{"compound": "LaFeSnN", "space_group": "P4/nmm", "system": "NSP calculation", "method": "SOGGA11", "remark": "doubtful: it includes the strain energy of another functional's geometry", "energy relative to the ferromagnetic start [meV per Fe atom]": 484.2}
{"compound": "Fe8Ag", "space_group": "I4/mmm", "system": "NSP calculation", "method": "BEEF-vdW", "remark": "doubtful: it includes the strain energy of another functional's geometry", "energy relative to the ferromagnetic start [meV per Fe atom]": 344.4}
{"compound": "Fe2InSi", "space_group": "P4/mmm", "system": "NSP calculation", "method": "HISS", "remark": "doubtful: it includes the strain energy of another functional's geometry", "energy relative to the ferromagnetic start [meV per Fe atom]": 649.9}
{"compound": "ScFeAl2", "space_group": "Cmcm", "system": "NSP calculation", "method": "r2SCAN", "remark": "doubtful: it includes the strain energy of another functional's geometry", "energy relative to the ferromagnetic start [meV per Fe atom]": 267.1}